DFT results

Formula; Space group; System; Functional; Calculated energy gap [eV]
Ba₃Lu₂O₆; I4/mmm; (1 0 1) slab, 4.2 Å thick layer; hybrid DFT (HSE06); 3.6
Zn2SnO4; Cmmm; -; hybrid DFT (HSE06); 2.5